When an Ir_{In} center in bixbyite In2O3 [#206] (charge +3, spin 3/2, on the In site with 6 O at a mean 2.18 Å, about S6 symmetry, nucleus: In with 6 O at 2.12 to 2.26 Å, 6.12 Å from the atom with the most spin, mean of 6 alike) is calculated with HSE (remark: the isotropic part lacks core polarization), the smallest-magnitude principal value of the ¹¹⁵In hyperfine tensor is -1.87 MHz, the ¹¹⁵In A-tensor principal component (middle in magnitude) is -2.17 MHz and the largest-magnitude principal value of the ¹¹⁵In hyperfine tensor is -2.21 MHz.

When the H_{i}–V_{In} pair in zinc-blende InP [#216] (charge -1, spin 1/2, about Cs symmetry, nucleus: In with 4 P at 2.55 to 2.57 Å, 2.56 Å from the atom with the most spin) is calculated with HSE (remark: the isotropic part lacks core polarization), the smallest-magnitude principal value of the ¹¹⁵In hyperfine tensor is -100 MHz, the ¹¹⁵In A-tensor principal component (middle in magnitude) is -101 MHz and the largest-magnitude principal value of the ¹¹⁵In hyperfine tensor is -105 MHz.